Computed values

K2MnO4 (Cmcm) | r2SCAN+U (remark: the magnetic order is undecided) | magnetization M 0.14 μB per atom
LiMnTe₂ (P3m1) | DFT-r2SCAN (remark: the magnetic order is undecided) | magnetization M 1.03 μB per atom
SrPtSi₂As (I4mm) | DFT-r2SCAN | volume 19.5 Å³/atom
Ba₂AcNbO₆ (R3̄) | DFT-r2SCAN | magnetization M 0.00 μB per atom
KFe(CN)₃ (Fm3̄m) | r2SCAN+rVV10 | volume 15.1 Å³/atom
Cs₂TlCuF₆ (Fm3̄m) | DFT-HSE06 | maximum on-site magnetic moment 1.25 μ_B | magnetization 0.00 T
Ge₅Sb₂Te₅ (P3m1) | r2SCAN+D4 | ΔHf -0.03 eV atom⁻¹
Lu₃ZnP₃S (R3m) | r2SCAN+rVV10 | density 7.20 g/cm3 | energy relative to competing phases 7 meV/atom | E_coh 5.24 eV atom⁻¹
Rb2TiN2 (Ibam) | r2SCAN+rVV10 | magnetization M 0.00 μB per atom
Cr₃B₂ (P4/mbm) | DFT-PBE | volume 8.9 Å³/atom
V₄SeS₃ (P6₃/mmc) | DFT-r2SCAN | density 4.77 g/cm3 | energy relative to competing phases 28 meV/atom | E_coh 4.99 eV atom⁻¹
FeOsF₆ (P1̄) | r2SCAN+rVV10 | density 6.11 g/cm3 | E_coh 4.44 eV atom⁻¹ | D(EF) 0.214 per eV per atom